First-principles data

Crystal, System, Method, Remark, A_iso(¹¹⁵In) [MHz], Smallest-magnitude principal value of the ¹¹⁵In hyperfine tensor [MHz], Second-strongest principal hyperfine coupling to the indium-115 nucleus [MHz], Largest-magnitude principal value of the ¹¹⁵In hyperfine tensor [MHz]
low-density a-InGaZnO4 (ρ = 5.24 g/cm³), "In atom (neighbours O at 2.00, 2.06, 2.11 and 2.14 Å; nearest metal Zn at 2.91 Å; 2.48 Å from the defect) at an O vacancy (charge +1; the missing O was bonded to 2 In and 1 Zn; nearest metals Zn at 1.9 Å, In at 2.3 Å, In at 2.5 Å, Ga at 3.1 Å and Ga at 3.8 Å)", HSE06 on r2SCAN geometries, not checked against measurements; a learned potential made the glass; this method's Ga and In couplings were 30 to 70% too small in two measured radicals; the isotropic part lacks core polarization; this form is never the stable one in HSE06, 99.0, 94.0, 95.0, 108